We ran r²SCAN on ZrIn3 in I4/mmm and found that its phonon-limited resistivity at 300 K is 14 μΩ cm.
We ran r²SCAN on rock-salt TiC and found that its phonon-limited resistivity at 300 K is 12 μΩ cm. When TiC (Fm-3m) is measured, the resistivity is 52 μΩ cm (NaCl type, 298 K).
When Li3IrPd2 in P-6m2 is calculated with r²SCAN, the phonon-limited resistivity at 300 K is 6 μΩ cm.
We ran r²SCAN on Zr2AsTe in P6_3/mmc and found that its phonon-limited resistivity at 300 K is 40 μΩ cm.
When Th2Zn in I4/mcm is calculated with GGA-PBEsol, the phonon-limited resistivity at 300 K is 33 μΩ cm.
When CoPdP in P4/nmm is calculated with GGA-PBEsol, the phonon-limited resistivity at 300 K is 24 μΩ cm.
When LaZrN2 in R-3m is calculated with r²SCAN, the phonon-limited resistivity at 300 K is 21 μΩ cm.
When LaCoGe2Si in I4mm is calculated with r²SCAN, the phonon-limited resistivity at 300 K is 22 μΩ cm.